First-principles data

wurtzite AlN alloyed with Ca and Hf at 16.7% and 16.7% of the cation sites, respectively, (0001) thin film under 0% biaxial strain, one quasirandom Al32Ca8Hf8N48 supercell / PBEsol (remark: not checked against measurements) / static dielectric constant in the c-plane, strain-clamped: 10.27 / clamped static relative permittivity along the c axis: 13.26
boron-doped wurtzite GaN (8.33% of cation sites), (0001) thin film under +2% biaxial strain, one quasirandom Ga44B4N48 supercell / PBEsol (remark: not checked against measurements) / static dielectric constant in the c-plane, strain-clamped: 11.01 / clamped static relative permittivity along the c axis: 11.63